DFT results

CuAu-ordered GaAlAs2 [#115] by DD-r2SCANH with spin-orbit coupling => DD-r2SCANH minimum direct gap minus fundamental gap 0.09 eV